Computed values

## Sn segregated to the coincidence interface between Cu(111) and N-terminated wurtzite AlN(000-1), one solute per 0.72 nm² of interface, lattice-matched at 13:9 surface cells with a 13.9° twist, mismatch strain of -2.2% and -2.2% taken up by AlN
DFT-r2SCAN results
remark: not checked against measurements; an idealized interface, with no sites tried inside the AlN; the fracture surfaces are metastable; the conductor would break within itself first
free-surface segregation energy from a substitutional site in bulk Cu (negative if bound) (solute on the Cu fracture surface): -1.92 eV

## interfacial Co in the Cu(111)/Ti-TiN(111) coincidence interface (Ti-terminated TiN), one solute per 0.66 nm² of interface, lattice-matched at 4:3 surface cells with a 30° twist, mismatch strain of -2.4% and -2.4% taken up by TiN
DFT-r2SCAN results
remark: not checked against measurements; an idealized interface, with no sites tried inside the TiN; the conductor would break within itself first
free-surface segregation energy from a substitutional site in bulk Cu (negative if bound) (solute on the TiN fracture surface): 0.25 eV

## S segregated at the Σ3 (112)[1-10] symmetric tilt grain boundary in fcc Cu, one solute per 0.63 nm² of boundary area
DFT-r2SCAN results
remark: not checked against measurements
free-surface segregation energy from a substitutional site in bulk Cu (negative if bound) (solute left where the cleavage finds it): -2.23 eV

## Ag at the coincidence interface of Cu(111) with N-terminated WC-type TaN(0001), one solute atom per 0.66 nm², matched at 4:3 surface cells, rotated by 30°, TaN strained by -0.6% and -0.6%
DFT-r2SCAN results
remark: not checked against measurements; an idealized interface, with no sites tried inside the TaN; the fracture surfaces are metastable; the host has moments that may be an artifact
free-surface segregation energy from a substitutional site in bulk Cu (negative if bound) (solute on the Cu fracture surface): -0.58 eV

## Cl at the coincidence interface of Cu(111) with bcc Ta(110), one solute atom per 0.78 nm², matched at 14:10 surface cells, rotated by 10.2°, Ta strained by 3.1% and -2.7%
DFT-r2SCAN results
remark: not checked against measurements; an idealized interface, with no sites tried inside the Ta; the conductor would break within itself first
free-surface segregation energy from a substitutional site in bulk Cu (negative if bound) (solute on the Ta fracture surface): -5.18 eV

## Zr at the Cu(111)/3C-SiC(111) coincidence interface with Si-terminated SiC, one solute per 0.72 nm² of interface, lattice-matched at 13:9 surface cells with a 13.9° twist, mismatch strain of -1.4% and -1.4% taken up by SiC
DFT-r2SCAN results
remark: not checked against measurements; an idealized interface, with no sites tried inside the SiC; the conductor would break within itself first; includes a transfer of charge that parted faces wouldn't have
free-surface segregation energy from a substitutional site in bulk Cu (negative if bound) (solute on the SiC fracture surface): -0.63 eV

## Zr at the coincidence interface of Cu(111) with Ta-terminated trigonal Ta2N(0001), one solute atom per 0.72 nm², matched at 13:9 surface cells, rotated by 13.9°, Ta2N strained by -1.2% and -1.2%
DFT-r2SCAN results
remark: not checked against measurements; an idealized interface, with no sites tried inside the Ta2N; the conductor would break within itself first
free-surface segregation energy from a substitutional site in bulk Cu (negative if bound) (solute on the Ta2N fracture surface): -0.53 eV

## Ni at the coincidence interface of Cu(111) with β-Si3N4(0001), one solute atom per 0.50 nm², matched at 9:1 surface cells, rotated by 0°, Si3N4 strained by -0.3% and -0.3%
DFT-r2SCAN results
remark: not checked against measurements; an idealized interface, with no sites tried inside the Si3N4; the conductor would break within itself first; the fracture surfaces are metastable
free-surface segregation energy from a substitutional site in bulk Cu (negative if bound) (solute on the Cu fracture surface): 0.00 eV